Computed values

Formula  Space group  Case  Theory  me* [mₑ]
Ag2CO3  P21/m  -0.75% uniaxial strain along [100]  r²SCAN  0.72
chrysene (C18H12)  -  -  r2SCAN+D3(BJ)  1.27